{"formula": "monoclinic Al2GaMg2", "sg": "P2/m", "xc": "PET-MAD-S 1.6 (machine-learned potential)", "remark": "doubtful", "volume [Å^3/atom]": 18.5}
{"formula": "orthorhombic Al2PdCaSi", "sg": "Fmm2", "xc": "DFT (r2SCAN)", "mean density of states in a window of roughly ±0.4 eV centred on EF [states/eV per atom]": 0.251, "arithmetic mean of the Voigt and Reuss shear moduli [GPa]": 54.03, "VRH-averaged elastic modulus E [GPa]": 135.6, "Voigt-Reuss-Hill Poisson ratio ν_VRH": 0.255, "longitudinal wave velocity of the polycrystalline aggregate [km s⁻¹]": 6.322, "speed of sound (shear waves, polycrystal) [km s⁻¹]": 3.628}
{"formula": "monoclinic RhIr2La4", "sg": "C2/m", "case": "(110) surface plane, 12.2 Å slab", "xc": "r2SCAN+D3(BJ)", "mean density of states in a window of roughly ±0.2 eV centred on EF [states/eV per atom]": 0.667}
{"formula": "HfZr2Ta3N6", "sg": "P3m1", "case": "Ru substituting for Ta (site 1 of 3), 1 in 12", "xc": "r2SCAN+SOC", "mean density of states in a window of roughly ±0.4 eV centred on EF [states/eV per atom]": 0.289}
{"formula": "monoclinic LuTaO4 (lutetium orthotantalate)", "sg": "C2/m", "xc": "hybrid DFT (HSE06)", "cell parameter a [angstrom]": 13.33, "unit cell dimension b [angstrom]": 3.948, "length of lattice vector c [angstrom]": 7.034}
{"formula": "Zr3Ti5PN7", "sg": "C2", "case": "far pair", "xc": "hybrid DFT (HSE06)", "mean density of states in a window of roughly ±0.4 eV centred on EF [states/eV per atom]": 0.332}
{"formula": "trigonal Co3Mn2Ge", "sg": "P-3m1", "case": "(10-10) surface plane, 3.5 Å slab", "xc": "DFT (r2SCAN)", "magnetic moment [μ_B/atom]": 2.06}
{"formula": "tetragonal Co12MoNb2Ta", "sg": "I4mm", "case": "neutral Ta(Co) center (site 1 of 4), supercell of 32 atoms", "xc": "DFT (LDA)", "mean density of states in a window of roughly ±0.4 eV centred on EF [states/eV per atom]": 0.989}
{"formula": "rhombohedral Nb8Na3K3P5O35", "sg": "R32", "xc": "DFT (LDA)", "remark": "doubtful: it includes the strain energy of another functional's geometry", "E_form [eV atom⁻¹]": -2.85}
{"formula": "orthorhombic GaZnMoTa2", "sg": "Pmc2_1", "xc": "BLYP", "remark": "doubtful: it includes the strain energy of another functional's geometry", "ΔE_mix vs. P4/mbm Ta2MoGa2 and P4/mbm Ta2MoZn2 [meV/atom]": -29.84}
{"formula": "Co3FeSc2", "case": "slab model of the (10-10) surface, film thickness ~8 Å, plane indexed on the ordered lattice, Nb replacing the outermost Sc atoms", "xc": "hybrid DFT (HSE06)", "remark": "doubtful", "work function Φ [eV]": 4.16}
{"formula": "monoclinic CoCu4Si2S7", "sg": "C2", "xc": "DFT-PBEsol", "remark": "not the ground state", "magnetic moment [μ_B/atom]": 0.21}